crystal	space group	system	method	remark	surface energy [J/m²]
(010)-oriented NbTaP2 surface	Imm2, no. 44	d_slab = 8.4 Å	r2SCAN+SOC	doubtful: it includes the strain energy of another functional's geometry	2.90